First-principles data

Crystal & Symmetry & System & Functional & Remark & ³⁵Cl isotropic HFCC [MHz] & Anisotropic HFCC b for ³⁵Cl (A∥ = a$_{iso}$ + 2b) [MHz] \\
\hline
4H-SiC & - & phosphorus-chlorine pair (PSi–ClC), 4H polytype, charge +1, spin 1/2, on the hexagonal site of C and the hexagonal site of Si, about Cs symmetry, nucleus: Cl with 3 Si at 2.20 to 2.46 Å, part of the defect, 2.46 Å from the atom with the most spin & PBEsol on HSE06 geometries & the isotropic part lacks core polarization; in a test radical the isotropic part was over 25% off the all-electron value & 77.1 & 2.21 \\
β-Ga$_2$O$_3$ & C2/m & lithium-chlorine pair (LiGa–ClO), charge +1, spin 1, on the Ga site with 4 O at a mean 1.84 Å and the O site with 3 Ga at a mean 1.91 Å, about Cs symmetry, nucleus: Cl with 1 Li at 2.24 Å and 2 Ga at 2.35 Å, part of the defect, 3.01 Å from the atom with the most spin & r²SCAN on HSE06 geometries & the isotropic part lacks core polarization; in a test radical the isotropic part was over 25% off the all-electron value & 1.71 & 2.07 \\
α-Al$_2$O$_3$ & - & chlorine-chlorine pair (ClO–ClO), charge +1, spin 1/2, about C1 symmetry, nucleus: Cl with 3 Al at 2.13 to 2.28 Å, part of the defect, 2.86 Å from the atom with the most spin & HSE06 & this charge is never the stable one; the isotropic part lacks core polarization; in a test radical the isotropic part was over 25% off the all-electron value & 2.32 & 0.16 \\
monoclinic ZrO$_2$ & P2$_1$/c & niobium-chlorine pair (NbZr–ClO), charge +1, spin 1/2, on the O site with 3 Zr at a mean 2.09 Å, about C1 symmetry, nucleus: Cl with 1 Nb at 2.37 Å, 2 Zr at 2.45 to 2.62 Å and 3 O at 2.63 to 2.70 Å, part of the defect, 2.37 Å from the atom with the most spin & HSE06 & the isotropic part lacks core polarization; in a test radical the isotropic part was over 25% off the all-electron value & -5.39 & 1.75 \\